Simulation summary

crystal, symmetry, case, functional, result
Ca3SiO, "Pm-3m, cubic", -, r2SCAN, lattice parameter a 4.707 angstrom; density 2.616 g/cm^3; average nearest-neighbor distance ⟨dNN⟩ 2.549 angstrom; average distance d_avg from Si to the 12 nearest atoms 3.329 angstrom
La8GeSe7, "I4/mmm, tetragonal", "point defect P_{Se} (site 2 of 2), 1 in 14", r2SCAN, lattice parameter a 8.673 angstrom; cell parameter along the c axis 12.28 angstrom; mean dopant–neighbour distance over the 6 closest atoms 2.976 angstrom; per-atom volume change ΔV/V0 -0.085 %
akimotoite (MgSiO3), -, "point defect Br_{O}, 2.38% Br", HSE06, lattice parameter a 4.784 angstrom; cell parameter along the c axis 13.78 angstrom; mean dopant–neighbour distance over the 3 closest atoms 2.396 angstrom; per-atom volume change ΔV/V0 4.854 %
YPt6Ga, "P4/mmm, tetragonal", "point defect Sn_{Ga}, 1 in 4", r2SCAN, lattice parameter a 4.048 angstrom; cell parameter along the c axis 7.937 angstrom; mean dopant–neighbour distance over the 12 closest atoms 2.831 angstrom; per-atom volume change ΔV/V0 1.061 %
Ti2Cu, "Fmmm, orthorhombic", -, r2SCAN, lattice parameter a 4.133 angstrom; b lattice parameter 4.135 angstrom; cell parameter along the c axis 10.70 angstrom; density 5.783 g/cm^3; average nearest-neighbor distance ⟨dNN⟩ 2.693 angstrom; average distance d_avg from Cu to the 12 nearest atoms 2.770 angstrom
Sc2IrCrO8, "Cmmm, orthorhombic", -, r2SCAN, lattice parameter a 6.465 angstrom; b lattice parameter 6.659 angstrom; cell parameter along the c axis 6.170 angstrom
MoSi2-type Ti2Pd, "I4/mmm, tetragonal", "point defect Hf_{Ti}, 1 in 18", r2SCAN, lattice parameter a 3.112 angstrom; cell parameter along the c axis 9.992 angstrom; mean dopant–neighbour distance over the 14 closest atoms 2.974 angstrom; per-atom volume change ΔV/V0 1.248 %
LaV6Sn6, P6/mmm, -, r2SCAN, lattice parameter a 5.539 angstrom; cell parameter along the c axis 9.263 angstrom
Cs2MgPb, Cmcm, -, HSE06, lattice parameter a 12.30 angstrom; b lattice parameter 9.177 angstrom; cell parameter along the c axis 7.040 angstrom
BaBi4O6Cl2, I4/mmm, "Br substituting for Cl, 1 in 4", r2SCAN+D3(BJ), lattice parameter a 3.943 angstrom; cell parameter along the c axis 31.73 angstrom; mean dopant–neighbour distance over the 21 closest atoms 3.658 angstrom; per-atom volume change ΔV/V0 1.241 %
Cd4Zn3S4Se3, R3m, -, r2SCAN, lattice parameter a 4.079 angstrom; cell parameter along the c axis 70.57 angstrom
TaS2, "R-3m, rhombohedral", "point defect Rh_{Ta}, 1 in 8", rVV10, lattice parameter a 3.409 angstrom; cell parameter along the c axis 35.95 angstrom; mean dopant–neighbour distance over the 6 closest atoms 2.455 angstrom; per-atom volume change ΔV/V0 -0.491 %